Simulation summary

Within DFT-PBEsol, Pt$_{4}$AsP$_{6}$N in P1 is found to have a transverse wave speed c$_{T}$ in a polycrystalline solid of 3.253 km s⁻¹ and a Debye temperature from elastic constants of 436.1 K. Within r2SCAN0+SOC, SnHgCd$_{2}$S$_{4}$ in Pmm2 is found to have a calculated direct gap E$_{g}$,dir of 2.639 eV. Within DFT-HSE06, ScZrBi in P4/nmm is found to have an enthalpy of formation of -0.61 eV atom⁻¹. Sc2ZnSnO6 in R3 was studied in DFT-PBEsol (remark: without LO-TO splitting), where its highest Γ-point phonon frequency equals 633 cm^-1. Pd$_{2}$Nb$_{3}$ in I4/mmm was studied in optB88-vdW (remark: doubtful: it includes the strain energy of another functional's geometry), where its enthalpy of formation equals -0.26 eV atom⁻¹. Within DFT-r2SCAN, Al$_{6}$BSb$_{7}$ in R3m is found to have a density of 4.352 g/cc, an avg. NN distance r$_{NN}$ of 2.588 Å, a unit-cell parameter a of 4.283 Å, a cell parameter along the c axis of 73.83 Å and a mean distance between the Sb site and its first-shell neighbors of 2.627 Å. TlGaPBi in Cc was studied in DFT-r2SCAN, where its cell volume per atom equals 29.2 A^3/atom. MoCa$_{3}$O$_{6}$ in C2/m was studied in DFT-r2SCAN (remark: doubtful), where its hole effective mass (harmonic mean over directions) equals 4.715 m_e.